According to r2SCAN+rVV10, TiCa₃Sr₃S₈ in R3̄m has a strontium phonon band centre of 127 cm-1, a calcium phonon band centre of 184 cm-1, a titanium phonon band centre of 185 cm-1 and a sulfur phonon band centre of 221 cm-1.